DFT results

We ran r²SCAN+rVV10 on NaCl-type yttrium monotelluride and found that its L* value is 60, its a* is 17, its CIELAB b* (+ yellow, − blue) is 40 and its metric chroma C*$_{ab}$ is 43. We ran r2SCAN meta-GGA on TiFeNiGa (F$\bar{4}$3m) and found that its L* value is 76, its a* is 0.00, its CIELAB b* (+ yellow, − blue) is 0.00 and its metric chroma C*$_{ab}$ is 0.00. We ran r²SCAN+rVV10 on Pr$_2$BiN (P4/nmm) and found that its L* value is 68, its a* is -1, its CIELAB b* (+ yellow, − blue) is 0.00 and its metric chroma C*$_{ab}$ is 1. We ran r2SCAN meta-GGA on MnRh$_3$Al$_2$ (P4/mmm) and found that its L* value is 78, its a* is 0.00, its CIELAB b* (+ yellow, − blue) is 7 and its metric chroma C*$_{ab}$ is 7. We ran r2SCAN meta-GGA on BaLa3 (P4/mmm) and found that its L* value is 84, its a* is 0.00, its CIELAB b* (+ yellow, − blue) is -1 and its metric chroma C*$_{ab}$ is 1. When SrZrZn$_4$ (P6/mmm) is calculated with r2SCAN meta-GGA, the L* value is 78, the a* is -4, the CIELAB b* (+ yellow, − blue) is -3 and the metric chroma C*$_{ab}$ is 5. When bismuth phosphide (C2/m) is calculated with r²SCAN+rVV10, the L* value is 79, the a* is 0.00, the CIELAB b* (+ yellow, − blue) is 4 and the metric chroma C*$_{ab}$ is 4. When Ca$_3$Y$_3$Pt$_4$ (Amm2) is calculated with r2SCAN meta-GGA, the L* value is 75, the a* is 2, the CIELAB b* (+ yellow, − blue) is 5 and the metric chroma C*$_{ab}$ is 6. When SrPtSb-type BaPtAs is calculated with r²SCAN+rVV10, the L* value is 77, the a* is 0.00, the CIELAB b* (+ yellow, − blue) is 16 and the metric chroma C*$_{ab}$ is 16. When ordered PdIn$_{0.75}$Ga$_{0.25}$ (P4/mmm) is calculated with r2SCAN meta-GGA, the L* value is 75, the a* is 2, the CIELAB b* (+ yellow, − blue) is 5 and the metric chroma C*$_{ab}$ is 5. We ran r2SCAN meta-GGA on HfTaPd$_6$ (P6$_3$/mmc) and found that its L* value is 82, its a* is -3, its CIELAB b* (+ yellow, − blue) is 0.00 and its metric chroma C*$_{ab}$ is 3. We ran r2SCAN meta-GGA on Mg2Pd3Al5 (Cmc21) and found that its L* value is 85, its a* is 0.00, its CIELAB b* (+ yellow, − blue) is 5 and its metric chroma C*$_{ab}$ is 5. We ran r2SCAN meta-GGA on CaTi$_2$Al$_{20}$ (Fd$\bar{3}$m) and found that its L* value is 88, its a* is 0.00, its CIELAB b* (+ yellow, − blue) is 1 and its metric chroma C*$_{ab}$ is 1. When barium pernitride (I4/mmm) is calculated with r2SCAN meta-GGA, the L* value is 81, the a* is -11, the CIELAB b* (+ yellow, − blue) is 22 and the metric chroma C*$_{ab}$ is 25. When IrZn3 (I4/mmm) is calculated with r2SCAN meta-GGA, the L* value is 76, the a* is 0.00, the CIELAB b* (+ yellow, − blue) is 5 and the metric chroma C*$_{ab}$ is 5. We ran r2SCAN meta-GGA on Ba$_2$Ag$_3$ZnSn$_4$ (P$\bar{4}$m2) and found that its L* value is 73, its a* is -3, its CIELAB b* (+ yellow, − blue) is -4 and its metric chroma C*$_{ab}$ is 5.